{"compound": "ZrTiSn", "space_group": "No. 139", "method": "HSE06 hybrid DFT", "average DOS within approximately ±0.2 eV of the Fermi level [states/eV per atom]": 0.410, "near-EF spin polarization [%]": -16.01}
{"compound": "Ca8PtIn2", "space_group": "C2/m", "system": "(001) surface, 20.2 Å film", "method": "HSE06 hybrid DFT", "theoretical band gap Eg [eV]": 0.00}
{"compound": "Hf4ZrTiN4O6", "space_group": "Cm", "method": "PBEsol+U", "remark": "doubtful: it includes the strain energy of another functional's geometry", "ΔE_mix vs. Amm2 Hf₂TiN₂O₃ and Amm2 Hf₂ZrN₂O₃ [meV per atom]": 2.884}
{"compound": "Pd2Au", "space_group": "I4/mmm", "system": "Cd substituting for Au, 1 in 9", "method": "GGA-PBEsol", "substitution energy [eV]": -0.94}
{"compound": "UO2", "space_group": "Fm-3m", "method": "v2-sregTM", "largest local magnetic moment (spin contribution) [μ_B]": 1.976, "observed": "ordered moment 1.8 μB (for U, neutron diffraction)"}
{"compound": "GeTe₂", "space_group": "No. 122", "system": "(110)-oriented surface, 20.5 Å film", "method": "r2SCAN meta-GGA", "theoretical band gap Eg [eV]": 0.25, "observed": "GeTe2 (amorphous): optical gap 0.85 eV (film, as-deposited by vacuum evaporation, Tauc plot)"}
{"compound": "Ca₂MgPd₄Sb₃", "space_group": "No. 115", "system": "Sr on the Ca site (Sr_Ca), 1 in 8", "method": "r2SCAN meta-GGA", "a-axis lattice constant [Å]": 4.448, "unit-cell parameter c [Å]": 11.09, "average bond length at the dopant site (16 nearest neighbors) [Å]": 3.496, "volumetric strain based on volume per atom [%]": 0.685}
{"compound": "MnFeGa₁₂", "space_group": "No. 38", "system": "Si on the Ga site (Si_Ga) (next to 1 Fe and 10 Ga), 1 in 24", "method": "r2SCAN meta-GGA", "remark": "doubtful: the cells may differ in a second way, such as a distortion that only some of them made, so their differences needn't come from the stated change", "substitution energy [eV]": 0.59}
{"compound": "Pt3Al", "space_group": "Pm-3m", "system": "(311) surface, 4.7 Å film", "method": "r2SCAN meta-GGA", "WF [eV]": 5.21}
{"compound": "In₈Sn₃", "space_group": "No. 12", "system": "(100)-oriented surface, 5.1 Å film", "method": "GAM", "remark": "doubtful: it includes the strain energy of another functional's geometry", "surface energy [J m-2]": 0.39}
{"compound": "PdAu₃", "space_group": "No. 25", "system": "neutral interstitial O (Oᵢ), 32-atom cell", "method": "HSE06 hybrid DFT", "average DOS within approximately ±0.4 eV of the Fermi level [states/eV per atom]": 0.271}
{"compound": "Sb₈Te₃", "space_group": "No. 12", "system": "neutral interstitial N (Nᵢ), 33-atom cell, Sb-rich", "method": "TM", "remark": "doubtful: it includes the strain energy of another functional's geometry", "E_f [eV]": 2.10}
{"compound": "Pb₃SSe₂", "space_group": "No. 164", "system": "(11-20)-oriented surface, 8.5 Å film", "method": "r2SCAN meta-GGA", "average distance from each atom to its closest neighbor [Å]": 2.798, "separation of the film's two opposite outermost atomic planes [Å]": 6.541, "shortest nearest-neighbor distance [Å]": 2.734}
{"compound": "Sn₂Se₃", "space_group": "No. 166", "system": "neutral Sn interstitial (Snᵢ), 35-atom cell", "method": "GAM", "average DOS within approximately ±0.4 eV of the Fermi level [states/eV per atom]": 0.451}
{"compound": "Pt₃B", "space_group": "No. 182", "system": "C on the B site (C_B), 1 in 6", "method": "WC", "remark": "doubtful: it includes the strain energy of another functional's geometry", "substitution energy [eV]": 2.16}
{"compound": "MgCd₂ZnO₄", "space_group": "No. 1", "system": "neutral Zn vacancy (V_Zn), 32-atom cell", "method": "vdW-DF2", "total spin magnetic moment of the cell [μ_B]": 1.974, "largest local magnetic moment (spin contribution) [μ_B]": 0.260}